formula	space group	method	result
Ga3InNAs3	Amm2	GGA-PBEsol	incompressibility 70 GPa
SnGeAs2	I-42d	GGA-PBEsol	N(E) within ~0.2 eV of EF 0.300 states/eV per atom